We ran SCAN on GaFeRuCr in F-43m, No. 216 and found that its electronic DOS in a window of about ±0.2 eV centered on the Fermi energy is 0.782 states/eV per atom, its average Fermi velocity is 1.897 10⁵ m/s, its spin polarisation of the electronic states near the Fermi level is -24.70 % and its largest on-site spin moment is 2.291 μ_B.
When MgTiPt6 in P4/mmm is calculated with vdW-DF-cx, the electronic DOS in a window of about ±0.2 eV centered on the Fermi energy is 0.654 states/eV per atom.
We ran PBEsol on GaCuAu4 in Cmmm, No. 65 and found that its electronic DOS in a window of about ±0.2 eV centered on the Fermi energy is 0.326 states/eV per atom, its Voigt–Reuss–Hill shear modulus is 24.07 GPa, its aggregate Young's modulus Y (VRH) is 68.74 GPa, its Poisson's ratio (Voigt–Reuss–Hill average) is 0.428, its aggregate compressional wave velocity VP is 3.438 km s⁻¹ and its transverse acoustic velocity vT in polycrystalline form is 1.219 km s⁻¹.
When WAu in Pm-3m is calculated with r2SCAN, the electronic DOS in a window of about ±0.2 eV centered on the Fermi energy is 1.188 states/eV per atom and the average Fermi velocity is 3.828 10⁵ m/s.
When Al3Cu3Pt in R3m, No. 160 is calculated with vdW-DF, the electronic DOS in a window of about ±0.2 eV centered on the Fermi energy is 0.357 states/eV per atom.
When CdOsF6 in R-3 is calculated with PBEsol (remark: doubtful: the average over energy may be far from the value at the Fermi level itself, and can even change the other way), the electronic DOS in a window of about ±0.2 eV centered on the Fermi energy is 0.800 states/eV per atom.
We ran PBEsol on Ru3VNbSi2 in R3m, No. 160 and found that its electronic DOS in a window of about ±0.2 eV centered on the Fermi energy is 0.129 states/eV per atom.
When Nb5W4 in P-3m1 is calculated with PBEsol, the electronic DOS in a window of about ±0.2 eV centered on the Fermi energy is 0.687 states/eV per atom.
We ran r2SCAN on AgNiSrSi in R3m, No. 160 (using the SrNiCuSi cell parameters) and found that its electronic DOS in a window of about ±0.2 eV centered on the Fermi energy is 0.431 states/eV per atom and its average Fermi velocity is 6.059 10⁵ m/s.
We ran PBEsol on Au3Pt2 in R-3m, No. 166 (at p = 2 GPa) and found that its electronic DOS in a window of about ±0.2 eV centered on the Fermi energy is 0.447 states/eV per atom.
When W3S2 in I4/mmm is calculated with LDA (VWN), the electronic DOS in a window of about ±0.2 eV centered on the Fermi energy is 0.792 states/eV per atom.
When SnTi2P in P63/mmc, No. 194 is calculated with PBEsol, the electronic DOS in a window of about ±0.2 eV centered on the Fermi energy is 0.793 states/eV per atom.
We ran AM05 on CoTaScSi2 in C2/m, No. 12 (at p = 4 GPa) and found that its electronic DOS in a window of about ±0.2 eV centered on the Fermi energy is 0.657 states/eV per atom.
When In3Rh4Sc in R-3m, No. 166 (sheared by +6.75% between the [1-100] and [0001] axes) is calculated with r2SCAN (remark: doubtful: the average over energy may be far from the value at the Fermi level itself, and can even change the other way), the electronic DOS in a window of about ±0.2 eV centered on the Fermi energy is 0.464 states/eV per atom.
We ran r²SCAN+D3(BJ) on NbHf2S5Te in Cm, No. 8 (-1.5% [100] uniaxial strain) and found that its electronic DOS in a window of about ±0.2 eV centered on the Fermi energy is 0.353 states/eV per atom, its E(ε) − E(0) is 2.195 meV per atom and its uniaxial stress σ (positive in tension) is -1.986 GPa.
When Al3PdIr2Zr3 in P-62m, No. 189 (using the Zr3Co2PdAl3 cell parameters) is calculated with PBEsol, the electronic DOS in a window of about ±0.2 eV centered on the Fermi energy is 0.398 states/eV per atom.
We ran r²SCAN+rVV10 on Zn3FeLu4 in P4/mmm, No. 123 and found that its electronic DOS in a window of about ±0.2 eV centered on the Fermi energy is 0.629 states/eV per atom.
When Ag4HgAs2 in R-3m, No. 166 is calculated with r2SCAN, the electronic DOS in a window of about ±0.2 eV centered on the Fermi energy is 0.321 states/eV per atom.
When Ta7Zr in P4/mmm, No. 123 is calculated with PBEsol, the electronic DOS in a window of about ±0.2 eV centered on the Fermi energy is 1.489 states/eV per atom.
When B2 FeSi (-1.5% [001] uniaxial strain) is calculated with PBEsol, the electronic DOS in a window of about ±0.2 eV centered on the Fermi energy is 0.352 states/eV per atom, the E(ε) − E(0) is 3.122 meV per atom and the uniaxial stress σ (positive in tension) is -6.505 GPa.
When CrB in Cmcm (+3% shear strain between [001] and [010]) is calculated with HSE12s, the electronic DOS in a window of about ±0.2 eV centered on the Fermi energy is 0.422 states/eV per atom, the average Fermi velocity is 4.930 10⁵ m/s, the E(ε) − E(0) is 5.329 meV per atom and the shear stress τ is 7.211 GPa.
When In4PdSc5 in P4/mmm, No. 123 (using the Sc5PdGe4 cell parameters) is calculated with PBEsol, the electronic DOS in a window of about ±0.2 eV centered on the Fermi energy is 0.729 states/eV per atom.
We ran GAM on Hg4PbS5 in I4/mmm, No. 139 (at p = 0.5 GPa) and found that its electronic DOS in a window of about ±0.2 eV centered on the Fermi energy is 0.273 states/eV per atom.
We ran PBEsol on SbAl4N2As3 in I-4m2, No. 119 (remark: doubtful) and found that its electronic DOS in a window of about ±0.2 eV centered on the Fermi energy is 0.330 states/eV per atom.